* HfZr3N4 (Pm-3m), S substituting for N (next to 6 Zr), 1 in 32: LAK density of states within about 0.4 eV of the Fermi level 0.301 states/eV per atom